| Crystal | System | Functional | Remark | Infrared band strength per cell for out-of-plane polarisation [km/mol] |
|---|---|---|---|---|
| α-cristobalite SiO$_{2}$(101) surface with 4.9 single silanol groups per nm² | band of the rock of CH3 bonded to C (the 3rd highest in wavenumber of 5 such; one mode per cell) at the reacting site after the step O-HfCl3* + tBuOH → O-HfCl2(OtBu)* + HCl (earlier: HfCl4 binds at O-H and loses Cl as HCl), 1.6 nm² surface cell | rev-vdW-DF2 | not checked against measurements; the product may have lower forms | 1.2 |